Calculated properties

With HSE06 on r2SCAN geometries, we obtain for diamond (Fd-3m) with In on 1.56% of the C sites (2.8×10²¹ cm⁻³) (periodic array of neutral dopants, at the undoped r2SCAN lattice, no spin-orbit coupling) (remark: not checked against measurements; the valence band edge is ill-defined) an energy shift on doping of the lowest component of the split valence band maximum in the majority-spin channel of -0.815 eV, a spectral weight w of the lowest-lying sublevel of the majority-spin valence-band edge of 53 %, a doping-induced energy shift of the second-lowest VBM sublevel, majority spin of 0.995 eV and a spectral weight of the second-lowest VBM-derived level (majority spin) of 41 %.